DFT results

[DFT-r2SCAN] interstitial B at the Σ5 (210)[001] symmetric tilt grain boundary in CsCl-type NiAl, one B atom per 0.37 nm² of GB area, tension normal to the GB at 0 K, lateral lattice parameters fixed, 88-site bicrystal, minimum width 5.7 Å, GB spacing 14 Å, strain relative to the length of the clean bicrystal: distance between the Al-Ni neighbours that the load stretches most (at the highest stress) = 3.21 Å, largest inscribed-sphere radius at maximum stress, to the nearest nucleus = 2.2 Å, maximum lateral displacement between neighbouring atoms at peak stress = 0.3 Å